DFT results

ωB97M-V//ωB97X-D3(BJ) run on Br⁻ production by DEA to gas-phase SnFBr with SnF as the neutral fragment (remark: not checked against measurements) finished: minimum energy thermochemically required for the reaction at 0 K = 0.15 eV
r2SCAN + T-matrix and Boltzmann transport run on monoclinic HfO2 (P21/c), P on Hf's site, charge +1, P relaxed off the site, no free-carrier scattering, 1e20 defects/cm³, averaged over directions (remark: this method missed its lab check on dopants that give free carriers; the host's anharmonic force constants fit less well than usual) finished: LTC at 300 K with the defect modelled solely by its mass difference ΔM = 12.2 W m-1 K-1
LAK on r2SCAN geometries run on In-Ga-O in the amorphous phase (In:Ga at. ratio 3:1), O atom (bonded to 4 In; 2.32 Å from the defect) at an O vacancy holding two H (charge 0; as two H on metals; the missing O was bonded to 3 In; nearest metals In at 1.9 Å, In at 2.1 Å, In at 2.1 Å, In at 3.7 Å and In at 3.7 Å) (remark: such values missed their lab check; a learned potential made the glass) finished: oxygen-17 quadrupolar coupling C_Q = -1.83 MHz
r2SCAN meta-GGA run on melt-quenched amorphous InGaZnO₄ (quench rate 270 K/ps), Zn atom (bonded to 4 O; 1.78 Å from the defect) at an O vacancy holding one H (charge +1; as H on metal; the missing O was bonded to 1 In and 2 Zn; nearest metals Zn at 1.8 Å, In at 2.2 Å, Zn at 2.3 Å, In at 2.8 Å and Ga at 3.1 Å) (remark: not checked against measurements; a learned potential made the glass; includes a lasting rearrangement of the glass; without the cell's charged background, about 0.2 eV higher per unit of positive charge; with the core hole its sign may differ) finished: initial-state Zn 1s core-level binding energy shift relative to the Zn average in the defect-free film = 0.45 eV, initial-state Zn 1s core-level binding energy shift relative to the same atom in the defect-free structure = 0.23 eV
harmonic transition-state theory on optB88-vdW//rev-vdW-DF2 run on the reaction IrCl(CO)3* + AlH2* → Ir(CO)3* + AlH2Cl* on Al/Ir-terminated IrAl(110) (remark: the same calculation in rev-vdW-DF2 missed its lab check on barriers; a bond is so stretched that an adsorbate may be little more than its pieces; the barrier may be far too high, as the path may not begin at the reactant's lowest pose; only an estimate, as no saddle converged) finished: log10 of the forward rate constant in s⁻¹ at 200 °C, per site at unit coverages = 5.0, log10 of the forward rate constant in s⁻¹ at 300 °C, per site at unit coverages = 6.4, log10 of the forward rate constant in s⁻¹ at 400 °C, per site at unit coverages = 7.4, common logarithm of the rate constant of the back reaction in s⁻¹ per site, at 300 °C and unit coverages = -6.7
r2SCAN+rVV10 run on one cesium atom on an unsupported 1H-phase WS₂ monolayer with one sulfur vacancy on the upper side, binding site reached from above the sheet (remark: this method missed its lab check) finished: atom height above the monolayer mid-plane = 3.68 Å
r2SCAN with HSE06 band edges run on hexagonal lanthanum oxide, Nb on the La site (NbLa) (remark: less sure for a partly filled d or f shell; r2SCAN misplaces the host's 4f levels; the host's gap may be too narrow) finished: (2+/+) charge transition level above the VBM = 3.77 eV, (2+/+) charge transition level below the CBM = 1.51 eV, (−/2−) charge transition level above the VBM = 4.85 eV, (−/2−) charge transition level below the CBM = 0.44 eV
ωB97M-V//ωB97X-D3(BJ) run on gas-phase dissociation SiMe2Br⁺ → SiMe2 + Br⁺ (remark: not checked against measurements) finished: D(0 K) = 8.08 eV
PBE0-D3(BJ)//ωB97X-D3(BJ) run on gas-phase dissociative ionization e⁻ + SiF2(OtBu) → SiF(OtBu) + F⁺ + 2 e⁻ (remark: not checked against measurements) finished: minimum energy thermochemically required for the reaction at 0 K = 21.97 eV
RPBE//rev-vdW-DF2 run on Ru(C2H5)Cp adsorbed on Ru(0001) (remark: the same calculation in rev-vdW-DF2 missed its lab check) finished: formation energy relative to Ru(s), CH₄(g) and H₂(g) = 8.52 eV
scalar-relativistic r2SCAN run on an isolated pair of neutral Kr and La atoms, lowest electronic state found, spin-unrestricted finished: ⟨S²⟩(R = 0.35 Å) = 0.76, ⟨S²⟩(R = 0.4 Å) = 3.76, ⟨S²⟩(R = 0.45 Å) = 0.75, ⟨S²⟩(R = 0.5 Å) = 0.75, ⟨S²⟩(R = 0.6 Å) = 15.77, ⟨S²⟩(R = 0.7 Å) = 0.76
r2SCAN on r2SCAN+rVV10 geometries run on NH₂/NH-terminated β-Si₃N₄(0001) with 6.0 NH₂ nm⁻² and 6.0 NH nm⁻², Ti atom (in C6H18N3Ti; bonded to 3 N, and to N of the surface) of the adsorbed product of the step N-H* + Ti(NMe2)4 → N-Ti(NMe2)3* + HNMe2, adsorbed at a surface density of 0.67 × 10¹⁴ per cm² (remark: the product may have lower forms; less sure, as electrons probably drifted into a level that the hole pulls down) finished: final-state Bader charge of Ti, including the core-hole charge = 1.77 e, number of electrons gained by the adsorbate on core-hole formation from Bader analysis, which overestimates the charge transfer = 0.38
a collision-limit estimate on ωB97M-V//PBE0-D3(BJ) run on gas-phase reaction SeMe(OiPr) → SeMe + OiPr (remark: not checked against measurements) finished: upper-bound log10 k(p→∞) at 200 °C, with k in s⁻¹ = -6.0, upper-bound log10 k(p→∞) at 300 °C, with k in s⁻¹ = -1.7, upper-bound log10 k(p→∞) at 400 °C, with k in s⁻¹ = 1.4
DD-RSH-CAM run on YAl₃N₄ (#8), interstitial Na (Naᵢ), alloy with an ordered atomic arrangement (remark: a lower state may be missing; this method missed its lab check on levels) finished: ZPL (h⁺ capture at q = 0) = 4.08 eV, relaxation energy for hole capture in charge state 0 = 1.95 eV, PL peak position for radiative hole capture by the 0 charge state = 2.14 eV, emission linewidth at 300 K for hole capture by the 0 charge state = 0.81 eV
CCSD(T)//PBE0-D3(BJ) run on gas-phase reaction SnMe4 + H2S → SnMe3(SH) + CH4 (remark: not checked against measurements; the barrier from the reactants' complex may be much higher) finished: HTS − ΣH(separated reactants) at 298 K, one step = 156.4 kJ mol⁻¹
r2SCAN + Landauer transport run on N-terminated rock-salt TiN(111) / Al-terminated θ-CuAl2(110) junction, bottom-to-top order, 19:7 surface-cell match, maximum strain 1.4%, 10° twist between close-packed rows of successive crystals (remark: this method missed its lab check on sharp joins of pure metals; an idealized interface; may not be converged; a layer is distorted or partly rebuilt; a lower structure may exist) finished: AR = 3.78 fΩ m², average electron reflection probability R from the lower TiN side = 83.9 %, mean backscattering probability for electrons from the upper CuAl₂ = 76.7 %, areal Landauer conductance = 0.2122 ×10¹⁵ S/m²